| formula | case | theory | remark | result |
|---|---|---|---|---|
| non-crystalline SiO2 carrying 4.1 OH per nm² of surface | C atom (in C7H18NSi, which has no bond to the surface; bonded to 2 H and 2 C; one of 2 alike) of reacted trimethyl(pyrrolidino)silane (turned into C7H18NSi (with H from the slab, with no bond to the surface)), surface coverage 0.69 nm⁻² | r²SCAN ΔSCF on r²SCAN+rVV10 geometries | not checked against measurements; one small patch, and a learned potential made the glass; the surface is metastable, as it has a lower form; other products may be lower | core-level C 1s binding-energy shift (relative to C bonded to 2 H and 2 C in gaseous SiMe3(NC4H8)) 0.20 eV; initial-state part of the C 1s shift (relative to C bonded to 2 H and 2 C in gaseous SiMe3(NC4H8)) 0.97 eV; final-state (screening) part of the C 1s shift (relative to C bonded to 2 H and 2 C in gaseous SiMe3(NC4H8)) -0.77 eV |
| bare RuAl(110) | C atom (in CO; bonded to O, and to 2 Ru and Al of the surface) of reacted Mo(CO)6 (split into C5MoO5 (on Al and Ru) and CO (on Al and Ru)), coverage 1.00 per nm² | RPBE ΔSCF on r²SCAN+rVV10 geometries | not checked against measurements; other products may be lower | core-level C 1s binding-energy shift (relative to C bonded to O and Mo in gaseous hexacarbonylmolybdenum, after adding the adsorbate-free surface's work function) -3.05 eV |
| bare Ir(111) | C atom (bonded to 3 C and Ru; one of 2 alike) of intact adsorbed Ru(EtCp)2, coverage 0.98 per nm² | r²SCAN ΔSCF on r²SCAN+rVV10 geometries | not checked against measurements; partly dissociated, with a bond stretched by over 18%; at best metastable, as a reacted form is lower; the hole is probably overscreened in this small cell; a charge-transfer final state, so the main line may lie higher | core-level C 1s binding-energy shift (relative to C bonded to 3 C and Ru in gaseous Ru(EtCp)2, after adding the adsorbate-free surface's work function) 0.95 eV; final-state (screening) part of the C 1s shift (relative to C bonded to 3 C and Ru in gaseous Ru(EtCp)2, after adding the adsorbate-free surface's work function) -1.42 eV |
| bare α-Al2O3 (0001) substrate | C atom (in C5H7O2; bonded to O and 2 C; one of 2 alike) of reacted acetylacetone (enol) (split into C5H7O2 (on Al) and H (on O)), surface coverage 0.73 nm⁻² | HSE06 ΔSCF on r²SCAN+rVV10 geometries | not checked against measurements; other products may be lower; less sure, as electrons probably drifted into a level that the hole pulls down | core-level C 1s binding-energy shift (relative to C bonded to O and 2 C in gaseous Hacac, 1.31, 1.38 and 1.49 Å from its heavy neighbours) -0.24 eV |
| 4H-SiC(11-20) with an overlayer of SiO2 | C atom (bonded to 4 Si at 1.85 to 1.92 Å; 3.1 Å from the defect's centre; 5.3 Å into the 4H-SiC from the interface) at a C vacancy (charge +2; 3.8 Å into the 4H-SiC from the interface) in a stack | r²SCAN ΔSCF on HSE06 geometries | atoms' shifts narrowly missed their lab check; one small model of the interface | core-level C 1s binding-energy shift (relative to the same atom without the defect) 1.00 eV |
| p(2×2) asymmetric-dimer reconstruction of clean Si(100) | C atom (bonded to 2 H, N and C; one of 2 alike) of intact adsorbed HNEt2, surface coverage 0.85 nm⁻² | PBEsol ΔSCF on r²SCAN+rVV10 geometries | not checked against measurements | core-level C 1s binding-energy shift (relative to C bonded to 2 H, N and C in gaseous HNEt2) 0.11 eV |
| Ru(0001) with one hcp-bound O atom per four top-layer Ru atoms (2×2 periodicity) | C atom (bonded to H and 2 O) of intact adsorbed HCOOH, surface coverage 0.99 nm⁻² | PBEsol ΔSCF on r²SCAN+rVV10 geometries | not checked against measurements | core-level C 1s binding-energy shift (relative to C bonded to H and 2 O in gaseous HCOOH, after adding the adsorbate-free surface's work function) -2.94 eV |
| non-crystalline InGaZnO4 carrying 6.9 OH per nm² of surface | C atom (bonded to 3 H and C) of intact adsorbed EtOH, surface coverage 0.86 nm⁻² | PBEsol ΔSCF on r²SCAN+rVV10 geometries | not checked against measurements; one small patch, and a learned potential made the glass; the surface is metastable, as it has a lower form | core-level C 1s binding-energy shift (relative to C bonded to 3 H and C in gaseous EtOH) -0.96 eV |
| p(2×1)-O/Mo(110) (0.5 ML, threefold hollow) | C atom (bonded to H, O and C, and to 2 Mo of the surface) of intact adsorbed MeCHO, surface coverage 0.89 nm⁻² | r²SCAN ΔSCF on r²SCAN+rVV10 geometries | not checked against measurements | core-level C 1s binding-energy shift (relative to C bonded to H, O and C in gaseous MeCHO, after adding the adsorbate-free surface's work function) -4.08 eV; initial-state part of the C 1s shift (relative to C bonded to H, O and C in gaseous MeCHO, after adding the adsorbate-free surface's work function) 0.34 eV; final-state (screening) part of the C 1s shift (relative to C bonded to H, O and C in gaseous MeCHO, after adding the adsorbate-free surface's work function) -4.42 eV |
| Al(111) (clean surface) | C atom (in CO; bonded to O, and to Al of the surface) of the adsorbed product of the step Ru(dmbd)(CO)3 → Ru(dmbd)(CO)2* + CO* (dmbd = 2,3-dimethylbutadiene), surface coverage 0.91 nm⁻² | RPBE ΔSCF on r²SCAN+rVV10 geometries | not checked against measurements; the product may have lower forms | core-level C 1s binding-energy shift (relative to C bonded to O and Ru in gaseous Ru(dmbd)(CO)3, after adding the adsorbate-free surface's work function) -3.21 eV |
| hydroxylated monoclinic HfO2 (-111) facet with 2.3 terminal OH and 2.3 μ-OH groups per nm² | C atom (in C4H10Al; bonded to 2 H, C and Al; C-C 1.53 Å, C-Al 2.01 Å) of the adsorbed product of the step O-H* + AlEt3 → O-AlEt2* + C2H6, surface coverage 0.76 nm⁻² | r²SCAN ΔSCF on r²SCAN+rVV10 geometries | not checked against measurements; the product may have lower forms | core-level C 1s binding-energy shift (relative to C bonded to 2 H, C and Al in gaseous AlEt3) -0.78 eV; initial-state part of the C 1s shift (relative to C bonded to 2 H, C and Al in gaseous AlEt3) 0.35 eV; final-state (screening) part of the C 1s shift (relative to C bonded to 2 H, C and Al in gaseous AlEt3) -1.13 eV |
| 4H-SiC(0001) with an overlayer of Al2O3 | C atom (bonded to 3 Si at 1.87 to 1.90 Å and 1 Al at 1.99 Å; 3.0 Å from the defect's centre; 0.8 Å into the 4H-SiC from the interface at the C face (000-1) of 4H-SiC) at a C dangling bond (backed by three Si) (charge 0; spin moment 1 μB; 1.1 Å into the 4H-SiC from the interface at the C face (000-1) of 4H-SiC) in a stack | PBEsol ΔSCF on HSE06 geometries | atoms' shifts narrowly missed their lab check; one small model of the interface; the mean of any spin-split line | core-level C 1s binding-energy shift (relative to the mean line inside the 4H-SiC without the defect) 0.06 eV |
| bare Co(0001) | C atom (in C2H6N; bonded to 3 H and N; one of 2 alike) of the adsorbed product of the step SiMe3* → SiMe2* + Me* (earlier: SiMe3(NMe2) dissociates at its bond to NMe2), coverage 1.19 per nm² | RPBE ΔSCF on r²SCAN+rVV10 geometries | not checked against measurements; the product may have lower forms | core-level C 1s binding-energy shift (relative to C bonded to 3 H and N in gaseous SiMe3(NMe2), after adding the adsorbate-free surface's work function) -1.20 eV |
| 4H-silicon carbide | complex of a C self-interstitial and interstitial H, 4H polytype, charge -1, on the C site with 4 Si at 1.88 to 1.90 Å, atom: C with 1 H at 1.09 Å, 1 C at 1.47 Å and 2 Si at 1.72 to 1.84 Å, part of the defect | HSE06 ΔSCF on r²SCAN geometries | such values missed their lab check; it made C-H's shift too negative | core-level C 1s binding-energy shift (relative to the mean over C's sites in the perfect crystal) -1.16 eV |
| clean NiSi(010) (Pnma setting, b the shortest axis) | C atom (bonded to 3 H and Si; one of 3 alike) of intact adsorbed SiMe3(OMe), surface coverage 0.89 nm⁻² | RPBE ΔSCF on r²SCAN+rVV10 geometries | not checked against measurements; the thin slab distorts; the surface is metastable, as it has a lower form | core-level C 1s binding-energy shift (relative to C bonded to 3 H and Si in gaseous SiMe3(OMe), after adding the adsorbate-free surface's work function) -0.61 eV |
| W(110) (clean surface) | C atom (in C6H17N3Si; bonded to 2 H and N, and to 3 W of the surface) of reacted SiH(NMe2)3 (split into C6H18N3Si (on W) and H (on W)), surface coverage 0.88 nm⁻² | r²SCAN ΔSCF on r²SCAN+rVV10 geometries | not checked against measurements; other products may be lower | core-level C 1s binding-energy shift (relative to C bonded to 3 H and N in gaseous SiH(NMe2)3, after adding the adsorbate-free surface's work function) -0.78 eV; initial-state part of the C 1s shift (relative to C bonded to 3 H and N in gaseous SiH(NMe2)3, after adding the adsorbate-free surface's work function) 2.69 eV; final-state (screening) part of the C 1s shift (relative to C bonded to 3 H and N in gaseous SiH(NMe2)3, after adding the adsorbate-free surface's work function) -3.47 eV |
| bare TiN(100) | C atom (bonded to 3 H and N; one of 2 alike) of intact adsorbed HNMe2, coverage 0.86 per nm² | RPBE ΔSCF on r²SCAN+rVV10 geometries | not checked against measurements; the hole is probably overscreened in this small cell | core-level C 1s binding-energy shift (relative to C bonded to 3 H and N in gaseous HNMe2, after adding the adsorbate-free surface's work function) -1.70 eV |